Simulation summary

With hybrid DFT (HSE06), we obtain for a Si vacancy in hafnium(IV) silicate [I41/amd] (charge -3, spin 1/2, about Cs symmetry, nucleus: Hf with 8 O at 2.05 to 2.26 Å, 2.05 Å from the atom with the most spin) (remark: this charge is never the stable one) a spin density integrated over the atom's Voronoi cell of -0.004 electrons, a p contribution to the site's PAW-sphere spin magnetisation of 0.001 electrons and a d-projected spin magnetization within the atom's PAW sphere of -0.005 electrons. Calculations on a Cu vacancy in cuprite (dicopper oxide) (most stable geometry for each charge state) with hybrid DFT (HSE06) (remark: not checked against measurements) yield a hydrostatic strain-induced shift in formation energy for charge state q = -1 at ΔV/V = -1.5%, with EF at the valence band maximum of -78 meV, a hydrostatic strain-induced shift in formation energy for charge state q = -1 at ΔV/V = +1.5%, with EF at the valence band maximum of 45 meV, a formation energy relative to the unstrained crystal at -2% biaxial strain in the (001) plane, most stable orientation, defect charge -1, Fermi energy at the valence band edge of -90 meV, a formation energy relative to the unstrained crystal at +2% biaxial strain in the (001) plane, most stable orientation, defect charge -1, Fermi energy at the valence band edge of -83 meV, a change in defect formation energy at -1% strain under uniaxial stress along [110] for charge state -1, most favorable orientation, Fermi level at the VBM of -31 meV and a change in defect formation energy at +1% strain under uniaxial stress along [110] for charge state -1, most favorable orientation, Fermi level at the VBM of -19 meV. Calculations on Li5Ni3N3 [P-62m] with RPBE + Boltzmann transport (remark: the same calculation in r2SCAN missed its lab check) yield a ρa(295 K), phonon-limited of 58.5 uOhm cm, a ρc(295 K), phonon-limited of 1.04 uOhm cm and a direction-averaged phonon-limited resistivity at 295 K of 3.00 uOhm cm. With transition-state theory on r2SCAN+rVV10, we obtain for a single Mo adatom at a close-packed step, with Ru in every second site of its edge, of Mo(110) (remark: this method missed its lab check on barriers; the slab's magnetism may be an artefact; the added element's arrangement is assumed) a hop frequency per pathway along the bottom of the step at 25 °C of 4.0 s⁻¹, a hop frequency per pathway along the bottom of the step at 100 °C of 920 s⁻¹, a hop frequency per pathway along the bottom of the step at 250 °C of 460000 s⁻¹ and a hop frequency per pathway along the bottom of the step at 400 °C of 1.4e+07 s⁻¹. With r2SCAN+rVV10//rev-vdW-DF2, we obtain for crystalline Ti(C5H5)Cl3 (P21/m phase, molecular solid, 2 formula units in each primitive cell) (remark: the same calculation in rev-vdW-DF2 missed its lab check on differences between like compounds) a static energy of sublimation ΔE_sub, phonons and molecular vibrations excluded of 91.1 kJ/mol and an enthalpy of sublimation at 298 K of 85.5 kJ/mol. With DD-RSH-CAM, we obtain for As on O's site in HfZrO4 [P21] (an ordered alloy, on the 2a site with 2 Zr + 1 Hf + 1 O neighbours at a mean 2.21 Å) a minimum As–O interatomic distance in charge state +7 of 1.79 angstrom, a Δr(As) from the lattice site, q = +7 of 1.80 angstrom, a minimum As–O interatomic distance in charge state +5 of 1.77 angstrom, a Δr(As) from the lattice site, q = +5 of 1.59 angstrom, a minimum As–O interatomic distance in charge state +3 of 1.78 angstrom and a Δr(As) from the lattice site, q = +3 of 1.06 angstrom. Calculations on Mg at the hcp Ru Σ7 (21-30)[0001] symmetric tilt GB (1 solute atom per 0.61 nm²) with DFT (PBEsol) (remark: the same calculation in r2SCAN missed its lab check) yield an E_seg,min (from a bulk Ru substitutional site, negative if bound) of -1.71 eV. Calculations on the reaction O-[C3H9Si]* + Ru(EtCp)2 → O-Ru(EtCp)* + [C3H9Si]EtCp (Ru(EtCp)2 = bis(ethylcyclopentadienyl)ruthenium) at a full inhibitor layer of (dimethylamino)trimethylsilane (bound by SiMe3(NMe2) + H* → SiC3H9* + C2H7N; 2.5 per nm²) on non-crystalline RuO2 skin on Ru(0001) carrying 3.8 OH groups per nm² (native oxide of ruthenium, modelled) (10 Pa gas pressure, 1.57 nm² cell) with transition-state theory on r2SCAN+rVV10 (remark: not checked against measurements; from a constrained structure, not a true saddle; one patch of a glass that a learned potential made; the final products' energy is unknown; with estimated vibrations) yield a base-10 logarithm of the per-site net rate in s⁻¹ at 150 °C, assuming no competing reactions of -45.9, a base-10 logarithm of the per-site net rate in s⁻¹ at 250 °C, assuming no competing reactions of -37.5 and a base-10 logarithm of the per-site net rate in s⁻¹ at 350 °C, assuming no competing reactions of -31.7. With HSE06 on r2SCAN geometries, we obtain for an O atom (bonded to 3 In at 2.04 to 2.14 Å) in amorphous form of In2O3 (defect-free, melt-quenched sample 2) (remark: such values missed their lab check; a learned potential made the glass) a nuclear quadrupole coupling constant C_Q of ¹⁷O of 5.89 MHz. With ωB97M-V/C-PCM//B3LYP-D4, we obtain for the aqueous cleavage of the B-N bond of B(NH2)(OH)-NHB(NH2)2 (a cluster model of boron nitride) by OH⁻ (3 added explicit waters, c(etchant) = 1 mol/L, along the associative path) (remark: this method missed its lab check) a Gibbs free energy of activation ΔG‡ at 25 °C for the greatest climb from the reactants or any previously reached minimum of 84.9 kJ/mol and a log10 of the pseudo-first-order Eyring rate constant per bond in s⁻¹ at 25 °C and 1 mol/L etchant of -2.1. Calculations on gaseous TiBr (name: titanium monobromide) with binary-encounter-Bethe (BEB) theory on Hartree-Fock orbitals with an ωB97M-V threshold (remark: not checked against measurements; Hartree-Fock's electronic state may differ from DFT's) yield a k_ion (Maxwellian electrons, kBT = 2 eV) of 1.1e-15 m³/s, a k_ion (Maxwellian electrons, kBT = 3 eV) of 5.4e-15 m³/s, a k_ion (Maxwellian electrons, kBT = 5 eV) of 2.4e-14 m³/s and a k_ion (Maxwellian electrons, kBT = 10 eV) of 8.7e-14 m³/s. Calculations on the reaction Si-CH3 + HF → Si-F + CH4 of one molecule with one Si-CH3 bond in organosilicate glass (SiCOH) with one methyl group to each Si (modelled as Si22C22O33H66) (at one 1.84 Å bond picked as typical, with the attacked Si bonded to 3 O and 1 C, and the leaving C to 3 H and 1 Si at angles of 110°, 111° and 113° to the bond, at the transition state) with r2SCAN+rVV10 (remark: the glass is a bond-switching model) yield a wavenumber of the imaginary mode with the remaining glass immobilised of 630 cm^-1, a distance between the attacked Si and the leaving C of 2.11 angstrom, a distance of the molecule's fluorine atom from the attacked silicon atom of 1.99 angstrom, a distance of the transferred hydrogen atom from the molecule's fluorine atom of 1.25 angstrom and a separation between the departing carbon and the hydrogen being transferred of 1.28 angstrom. With DFT (PBEsol), we obtain for a supported Rh_4 cluster on bare m-HfO2(-111) (lowest-energy isomer identified, without surface reaction) (remark: the same calculation in r2SCAN+rVV10 missed its lab check; rests on an intact structure that is metastable against reacting with the surface) a binding energy per atom relative to isolated adatoms (positive = bound) of 1.24 eV and a detachment energy of one atom to an isolated adatom of 2.31 eV. With DD-PBE0, we obtain for H interstitial defect in amorphous InGaZnO4, cooling rate = 270 K/ps (sample #3, 168 atoms) (remark: a learned potential made the glass; not checked against measurements) a (+1/-1) transition level below the conduction band minimum (most stable site for each charge state, hydride only for charge -1) of -0.61 eV and a CTL (+1/-1) depth from the CBM, most stable site at each charge of -0.33 eV. Calculations on Hf adsorbed on free-standing single-layer 2H-WS2 with hybrid DFT (HSE06) (remark: the same atoms are lower as another defect; the spin is unsure; such sites, shapes and spins missed their lab check) yield a total spin magnetization for charge state 0 of 4 μB. Calculations on an extra zinc atom in amorphous SiOₓ where x = 1.75 (most stable site in each amorphous cell, cell-averaged) with PBEsol on r2SCAN geometries (remark: not checked against measurements; the glass is a bond-switching model) yield a transition level (2+/0) above Ev of 0.88 eV.